Simulation summary

With DFT (r2SCAN), we obtain for TiNi9Ge2 (P4/mmm, #123) a size of the Ge NMR quadrupolar coupling C_Q of 2.29 MHz and a highest ν_NQR(Ge) of 0.382 MHz. With hybrid DFT (HSE06), we obtain for Co3TeO8 (P63mc) a largest absolute integrated magnetization in any O atomic sphere of 0.48 μB and a largest absolute integrated magnetization in any Co atomic sphere of 0.14 μB. Calculations on IrPtGe6S2 (P-1, #2) with DFT (r2SCAN) yield an electronic DOS at the Fermi energy of 0.31 per eV per atom. With r2SCAN+rVV10, we obtain for Cs2BeVS4 (Fddd, #70) a V-site field-gradient asymmetry parameter of 0.06, a size of the V NMR quadrupolar coupling C_Q of 6.90 MHz, a highest ν_NQR(V) of 1.48 MHz, a principal EFG component V_zz at the S site of 2.18 ×10²¹ V/m², a S-site field-gradient asymmetry parameter of 0.55 and a size of the S NMR quadrupolar coupling C_Q of 3.66 MHz. Calculations on BaCa2Pt7B2 (R-3m, #166) with DFT (r2SCAN) yield an average Bader volume of Ba of 20.0 Å^3, an average Bader volume of Ca of 13.6 Å^3, an average Bader volume of Pt of 20.9 Å^3 and an average Bader volume of B of 6.6 Å^3. Calculations on Rb2Li2P2Se6 (C2/m, #12) with r2SCAN+rVV10 yield an energy separation ΔE to the next valence band of 0.22 eV. With DFT (r2SCAN), we obtain for Sc4MgZnAl2 (R-3m) an elastic tensor component C11 of 165 GPa, an elastic tensor component C12 of 40.6 GPa, an elastic tensor component C13 of 17.7 GPa, an elastic tensor component C33 of 188 GPa, an elastic tensor component C44 of 42.1 GPa and an elastic tensor component C14 of -26.9 GPa. With DFT (r2SCAN), we obtain for Y2Ru5AlSi2 (P4/mbm, #127) a number of 4d electrons per yttrium atom in filled states of 2.0, a mean energy of the filled yttrium 4d states measured from the Fermi level of -2.40 eV, a number of 4d electrons per ruthenium atom in filled states of 7.5, a mean energy of the filled ruthenium 4d states measured from the Fermi level of -2.07 eV, a number of 3p electrons per aluminum atom in filled states of 2.1 and a mean energy of the filled aluminum 3p states measured from the Fermi level of -2.64 eV. Calculations on Sc4InSnN (Cmcm, #63) with DFT (r2SCAN) yield a shear modulus of elasticity of 48.6 GPa, a Young's modulus of 123 GPa, a Poisson's ratio of 0.26, a ρ of 4.94 g cm⁻³, a bulk modulus −V(∂P/∂V) of 86.4 GPa and an elastic anisotropy index Aᵁ of 1.3. Calculations on Hg2UF6 (P-31m, #162) with r2SCAN+rVV10 yield an atomic volume of 17.1 A^3/atom. Calculations on NaLiScCl5 (C2/c, #15) with r2SCAN + SOC yield a spin-orbit-induced spin splitting in the valence band of 0.00 meV, a VB spin-splitting coefficient α of 0.00 eV Å, a conduction band spin-splitting energy of 0.00 meV and a conduction-band spin-splitting coefficient α of 0.00 eV Å. With DFT (r2SCAN), we obtain for RaAgF6 (R-3m, #166) a size of the spin moment per silver atom with spin-orbit interaction included of 0.46 μB and a net spin moment with SOC of 1.00 μB per formula unit. With DFT (r2SCAN), we obtain for Cr2CAs (R-3m, #166) an imaginary dielectric function ε_2 (interband only) at 3 eV of 16 and an imaginary dielectric function ε_2 (interband only) at 5 eV of 12. With r2SCAN+rVV10, we obtain for C8H10N4O5 (P-1, #2) an electron effective mass of 5.30 m_e. Calculations on Tl2FeSnF6 (Pmmn, #59) with r2SCAN+U yield a ΔE to next VB (same spin) of 0.00 eV. With DFT (r2SCAN), we obtain for YbCd3O4 (Cmmm, #65) a bare conduction-electron plasma energy E_p of 2.36 eV, a smallest principal Drude plasma energy ħω_p of 2.14 eV, a lowest-energy plasmon of 1.36 eV, a photon-energy span of the clear window above the plasmon of 2.36 eV, a solar absorptance of an opaque sample of 76 % and a daylight transmittance of a 10 nm film of 93 %.